[r2SCAN] AlSnO4B in Pnma, at 300 K: κL = 7.6 W/m-K, lattice thermal conductivity κ_pure of isotopically pure material = 7.7 W/m-K, phonon thermal conductivity for a grain size of 100 nm = 4.5 W/m-K, lattice thermal diffusivity = 3.2 mm²/s, CV/V = 2.34 MJ/(m³ K), heat-capacity-weighted anharmonic linewidth (% of frequency) = 1.3
[r2SCAN + spin-orbit coupling] beryllium cadmium tin arsenide BeCdSn2As4 in I-4, holes in the valence band (remark: The undoped crystal's own electrons and holes change the coefficient by 10 μV/K or more up to 10¹⁸ per cm³ at 600 K and up to 10¹⁹ at 900 K, and the second set's often at heavier doping and lower temperature too. Those values, of which some even have their sign reversed, hang on the gap, and on giving electrons and holes the same relaxation time. r2SCAN usually makes a gap too narrow. HSE06 gives these bands a gap of 0.77 eV): maximum S²σ/τ at 300 K = 8.0 ×10¹⁰ W/(m K² s), maximum S²σ/τ at 600 K = 30 ×10¹⁰ W/(m K² s), maximum S²σ/τ at 900 K = 58 ×10¹⁰ W/(m K² s)
[r2SCAN + spin-orbit coupling] gold gallium telluride AuGa5Te8 in C2, mobile electrons (remark: The undoped crystal's own electrons and holes change the coefficient by 10 μV/K or more up to 10¹⁸ per cm³ at 300 K, up to 10¹⁹ at 600 K and up to 10¹⁹ at 900 K, and the second set's often at heavier doping and lower temperature too. Those values hang on the gap, and on giving electrons and holes the same relaxation time. r2SCAN usually makes a gap too narrow. HSE06 gives these bands a gap of 0.44 eV): maximum S²σ/τ at 300 K = 3.3 ×10¹⁰ W/(m K² s), maximum S²σ/τ at 600 K = 11 ×10¹⁰ W/(m K² s), maximum S²σ/τ at 900 K = 19 ×10¹⁰ W/(m K² s)
[r2SCAN] NASICON-type AgHf2P3O12: frequency of the highest phonon mode = 1249 cm^-1, highest zone-centre LO frequency = 1249 cm^-1, average phonon frequency ⟨ω⟩ = 467 cm^-1, Debye temp. (from avg. phonon frequency) = 895 K, widest phononic band gap = 353 cm^-1, phonon zero-point energy EZP = 86.8 meV/atom
[r2SCAN] VP4 (vanadium tetraphosphide) in C2/c, at 300 K: ω at 50% κph accumulation (100 nm grains) = 134 cm^-1, ω at 90% κph accumulation (100 nm grains) = 265 cm^-1
[r2SCAN] K3Cu3As2 in R-3m: K-projected ⟨ωph⟩ = 110 cm^-1, Cu-projected ⟨ωph⟩ = 120 cm^-1, As-projected ⟨ωph⟩ = 153 cm^-1
[HSE06 + spin-orbit coupling] La3Si3Cl2 in C2/m: ratio of electrical conductivity to relaxation time at 300 K without doping = 86 ×10¹⁸ per Ω m s, ratio of electrical conductivity to relaxation time at 600 K without doping = 86 ×10¹⁸ per Ω m s, ratio of electrical conductivity to relaxation time at 900 K without doping = 85 ×10¹⁸ per Ω m s
[HSE06 + spin-orbit coupling] lanthanum yttrium indium telluride LaY2In3Te6 in C2/m: thermoelectric power of the undoped crystal along its lowest-resistivity direction at 300 K = 41 μV K⁻¹, thermoelectric power of the undoped crystal along its lowest-resistivity direction at 600 K = 9 μV K⁻¹, thermoelectric power of the undoped crystal along its lowest-resistivity direction at 900 K = -1 μV K⁻¹, intrinsic S at T = 300 K along the principal axis with the second-largest σ = 433 μV K⁻¹, intrinsic S at T = 600 K along the principal axis with the second-largest σ = 249 μV K⁻¹, intrinsic S at T = 900 K along the principal axis with the second-largest σ = 200 μV K⁻¹
[r2SCAN] Y2ZrS5 in Pnma: lattice vibrational free energy at 50 K = 39 meV/atom, lattice vibrational free energy at 100 K = 36 meV/atom, lattice vibrational free energy at 200 K = 22 meV/atom, lattice vibrational free energy at 298 K = -3 meV/atom, lattice vibrational free energy at 600 K = -119 meV/atom, lattice vibrational free energy at 1000 K = -333 meV/atom
[r2SCAN] LaMg2TaN4 in Pmn21, at 300 K: median speed of heat-carrying phonons along the lowest-κ direction = 1.9 km/s, median lifetime of phonons carrying heat along the worst-conducting direction = 34 ps
[r2SCAN] manganese zirconium sulfide MnZrS3 in P21/m: Mn-projected ⟨ωph⟩ = 141 cm^-1, Zr-projected ⟨ωph⟩ = 173 cm^-1, S-projected ⟨ωph⟩ = 250 cm^-1
[r2SCAN] PtSnTe in Pca21: E_form = -0.56 eV atom⁻¹
[r2SCAN] Ba2AlSbO6 in Fm-3m (remark: without LO-TO splitting): highest optical phonon frequency at Γ = 721 cm^-1
[r2SCAN] BaZn2B2O6 in P212121 (remark: without LO-TO splitting): highest optical phonon frequency at Γ = 1392 cm^-1
[r2SCAN] LiMnSb in P4/nmm (remark: without LO-TO splitting): highest optical phonon frequency at Γ = 308 cm^-1
[r2SCAN] Ga3O7P in R3m: square root of the per-axis mean-square displacement (MSD) of Ga at 0 K = 0.036 Å, square root of the per-axis mean-square displacement (MSD) of P at 0 K = 0.039 Å, square root of the per-axis mean-square displacement (MSD) of O at 0 K = 0.057 Å
[r2SCAN+rVV10] CsTlBr4 (cesium tetrabromothallate) in P212121: rms displacement of Cs along the a axis at 298 K = 0.211 Å, root mean square displacement (RMSD) of Cs along the crystallographic b axis at 298 K = 0.210 Å, square root of the c-axis mean-square displacement (MSD) of Cs at 298 K = 0.187 Å, rms displacement of Tl along the a axis at 298 K = 0.175 Å, root mean square displacement (RMSD) of Tl along the crystallographic b axis at 298 K = 0.189 Å, square root of the c-axis mean-square displacement (MSD) of Tl at 298 K = 0.172 Å
[HSE06 + spin-orbit coupling] MoN2 (molybdenum dinitride) in P63/mmc, mobile electrons: thermopower S with 1e+18 carriers/cm³ at 300 K = -655 μV K⁻¹, thermopower S with 1e+19 carriers/cm³ at 300 K = -456 μV K⁻¹, thermopower S with 1e+20 carriers/cm³ at 300 K = -259 μV K⁻¹, thermopower S with 1e+21 carriers/cm³ at 300 K = -81 μV K⁻¹
[r2SCAN] ordered BeTe0.5S0.5 in I-42d: dν/dP of the highest-wavenumber mode = 8.7 cm-1/GPa, Grüneisen parameter of the highest-frequency mode = 1.10, minimum of −∂ln ωi/∂ln V over modes with ωi ≥ 50 cm-1 = 0.2, incompressibility = 75 GPa
[r2SCAN] ordered Mg0.5Zn0.5O in P3m1, at 600 K: Λ_median of heat-carrying phonons = 27 nm, median group velocity vg of the heat carriers = 3.3 km/s, median relaxation time τ of the heat carriers = 8.6 ps
[r2SCAN] magnesium indium niobium oxide Mg2InNbO6 in R3: position of the strongest Raman peak = 282 cm^-1, percent of the area under the Raman spectrum due to the strongest band = 13, absolute Raman scattering efficiency of the strongest line = 70 ×10⁻⁹ per cm per sr, Raman efficiency summed over all modes = 550 ×10⁻⁹ per cm per sr, average electronic dielectric constant = 4.18
[r2SCAN] silver indium gallium sulfide Ag2InGaS4 in I-4: Ag-projected ⟨ωph⟩ = 67 cm^-1, In-projected ⟨ωph⟩ = 123 cm^-1, Ga-projected ⟨ωph⟩ = 179 cm^-1, S-projected ⟨ωph⟩ = 256 cm^-1
[r2SCAN+rVV10] BaS3 (barium trisulfide) in P-421m, at 300 K: Λ_median of heat-carrying phonons = 34 nm, median group velocity vg of the heat carriers = 2.5 km/s, median relaxation time τ of the heat carriers = 11 ps
[r2SCAN] magnesium cadmium zinc oxide Mg14CdZnO16 in Pmmm: static k value = 11.7
[r2SCAN] Cs2LiFeC6N6 in Fm-3m (remark: has imaginary modes): softest phonon mode frequency (negative if unstable) = -40 cm^-1, frequency of the highest phonon mode = 2196 cm^-1
[r2SCAN] BaPd2As2 in I4/mmm: Ba-projected ⟨ωph⟩ = 95 cm^-1, Pd-projected ⟨ωph⟩ = 108 cm^-1, As-projected ⟨ωph⟩ = 147 cm^-1
[HSE06 + spin-orbit coupling] CuLaBaTeSe2 in Cmcm, holes in the valence band: maximum PF/τ at 300 K with a Seebeck coefficient of at least 100 μV/K in magnitude = 4.2 ×10¹⁰ W/(m K² s)
[r2SCAN] alpha-bismuth orthoniobate: mean on-site interatomic force constant (IFC) for Bi = 215 N/m, mean on-site interatomic force constant (IFC) for Nb = 485 N/m, mean on-site interatomic force constant (IFC) for O = 197 N/m
[r2SCAN] NdNiC2 in Amm2: E_form = -0.36 eV atom⁻¹
[HSE06 + spin-orbit coupling] ordered WSe0.5S1.5 in Pm, holes in the valence band: maximum S²σ/τ at 300 K = 5.7 ×10¹⁰ W/(m K² s), maximum S²σ/τ at 600 K = 17 ×10¹⁰ W/(m K² s), maximum S²σ/τ at 900 K = 30 ×10¹⁰ W/(m K² s)
[r2SCAN + spin-orbit coupling] CaSeF6 in R-3, mobile electrons: thermopower S with 1e+18 carriers/cm³ at 300 K = -718 μV K⁻¹, thermopower S with 1e+19 carriers/cm³ at 300 K = -520 μV K⁻¹, thermopower S with 1e+20 carriers/cm³ at 300 K = -325 μV K⁻¹, thermopower S with 1e+21 carriers/cm³ at 300 K = -150 μV K⁻¹
[r2SCAN] Y6UO12 in R-3, at 600 K: Λ_median of heat-carrying phonons = 22 nm, median group velocity vg of the heat carriers = 3.2 km/s, median relaxation time τ of the heat carriers = 6.3 ps